Simulation summary

[r²SCAN+rVV10] freestanding ZrO2 membrane with (110) faces and 6 cation layers, derived from the tetragonal P42/nmc polymorph, hkl for a 3.6 × 3.6 × 5.2 Å cell, surface substitution of 1 × (2 N for 3 O) per 26 Å² cell per side (remark: not checked against measurements; it may have no barrier to the lower form; only metastable): spacing between cation layers 1 and 2 (counted from the face with the higher vacuum level) = 2.474 Å, spacing between cation layers 2 and 3 (counted from the face with the higher vacuum level) = 2.557 Å, spacing between cation layers 3 and 4 (counted from the face with the higher vacuum level) = 2.540 Å, spacing between cation layers 4 and 5 (counted from the face with the higher vacuum level) = 2.553 Å, spacing between cation layers 5 and 6 (counted from the face with the higher vacuum level) = 2.313 Å
[r²SCAN+rVV10] freestanding HfO2 membrane with (011) faces and 8 cation layers, derived from the monoclinic P21/c polymorph, +3% equibiaxial strain, adsorbate-free (remark: not checked against measurements): spacing between cation layers 1 and 2 (counted from the surface, mean of both faces) = 1.140 Å, spacing between cation layers 2 and 3 (counted from the surface, mean of both faces) = 2.291 Å, spacing between cation layers 3 and 4 (counted from the surface, mean of both faces) = 1.390 Å, spacing between cation layers 4 and 5 (counted from the surface, mean of both faces) = 2.174 Å
[r²SCAN+rVV10] free-standing rock-salt (Fm-3m) MgO(210) slab with 5 cation layers, nothing adsorbed on either face (remark: not checked against measurements): spacing between cation layers 1 and 2 (counted from the surface, mean of both faces) = 0.901 Å, spacing between cation layers 2 and 3 (counted from the surface, mean of both faces) = 0.895 Å
[r²SCAN+rVV10] a free-standing (010) film of 6 cation layers cut from monoclinic (P21/c) Hf0.5Zr0.5O2, Hf and Zr in alternate planes, at -3% biaxial strain, bare (remark: not checked against measurements): spacing between cation layers 1 and 2 (counted from the face with the higher vacuum level) = 2.466 Å, spacing between cation layers 2 and 3 (counted from the face with the higher vacuum level) = 2.716 Å, spacing between cation layers 3 and 4 (counted from the face with the higher vacuum level) = 2.645 Å, spacing between cation layers 4 and 5 (counted from the face with the higher vacuum level) = 2.712 Å, spacing between cation layers 5 and 6 (counted from the face with the higher vacuum level) = 2.473 Å
[r²SCAN+rVV10] a free-standing (100) film of 4 cation layers cut from α-PbO2-type (Pbcn) TiO2, indexed on a 4.5 × 5.5 × 4.9 Å cell, bare (remark: not checked against measurements): spacing between cation layers 1 and 2 (counted from the surface, mean of both faces) = 2.236 Å, spacing between cation layers 2 and 3 (counted from the surface, mean of both faces) = 2.247 Å
[r²SCAN+rVV10] a free-standing (0001) film of 4 cation layers cut from wurtzite (P63mc) GaN, bare, faces named by its polarization as cut (remark: not checked against measurements; the film left that phase as it relaxed, and what it became depends on the search): spacing between cation layers 1 and 2 (counted from the polarization's positive face) = 2.445 Å, spacing between cation layers 2 and 3 (counted from the polarization's positive face) = 2.540 Å, spacing between cation layers 3 and 4 (counted from the polarization's positive face) = 2.446 Å
[r²SCAN+rVV10] free-standing α-Al2O3(11-20) thin film (corundum, R-3c, 6 cation layers), atomic oxygen chemisorbed as peroxide, 1 per side in each 36 Å² surface cell, axes of the 4.8 × 4.8 × 13.0 Å cell (remark: not checked against measurements): spacing between cation layers 1 and 2 (counted from the surface, mean of both faces) = 2.401 Å, spacing between cation layers 2 and 3 (counted from the surface, mean of both faces) = 2.380 Å, spacing between cation layers 3 and 4 (counted from the surface, mean of both faces) = 2.374 Å
[r²SCAN+rVV10] free-standing rutile (P42/mnm) SnO2(001) slab with 7 cation layers, nothing adsorbed on either face (remark: not checked against measurements): spacing between cation layers 1 and 2 (counted from the surface, mean of both faces) = 1.304 Å, spacing between cation layers 2 and 3 (counted from the surface, mean of both faces) = 1.763 Å, spacing between cation layers 3 and 4 (counted from the surface, mean of both faces) = 1.559 Å